{"formula": "Al2PtNi", "sg": "P4/mmm, #123", "case": "-0.8% [001] uniaxial strain", "xc": "LDA", "computed band gap [eV]": 0.00}
{"formula": "TiSrF5", "sg": "C2/c, #15", "case": "under 3 GPa", "xc": "PBEsol", "computed band gap [eV]": 0.19}
{"formula": "alpha-NaFeO2-type HfSrN2", "case": "+2% (0001) biaxial strain, out-of-plane dimension fixed", "xc": "HSE06", "computed band gap [eV]": 1.08}
{"formula": "Ga4CdZnO8", "sg": "C2/m, #12", "case": "+2.4% shear deformation between [001] and [010]", "xc": "HSE06", "computed band gap [eV]": 2.70}